According to r²SCAN, rhombohedral Sr6YAlB6O18 in R-3 has a density of 4.25 g/cm³, an energy above competing phases of -20 meV/atom and a cohesive energy of 6.49 eV/atom. According to r2SCAN+rVV10, trigonal Pt2HgTe3 in P-3m1 has a density of 10.90 g/cm³, an energy above competing phases of -33 meV/atom, a cohesive energy of 3.77 eV/atom and a states at Fermi level of 0.20 per eV per atom. At the r²SCAN level, the (11-20) surface plane of trigonal BaGe2 (barium digermanide) in P-3m1 shows a work function of 3.12 eV. According to r²SCAN, orthorhombic CaLiN in Pnma has a magnetic moment of 0.00 μB per atom.